DFT results

Calculations on WOBr4 (I4) with HSE06 with spin-orbit coupling yield a HSE06 k-linear spin-splitting coefficient at the VBM of 0.11 eV Å, an overall uniaxial spin fraction at the conduction band minimum in HSE06 of 50 %, a direct–fundamental bandgap difference ΔE_g in HSE06 with SOC of 0.00 eV, an overall proportion of VBM spin polarization along one axis from HSE06 of 65 % and a valence-band-edge valley splitting calculated with HSE06 of 0.000 meV.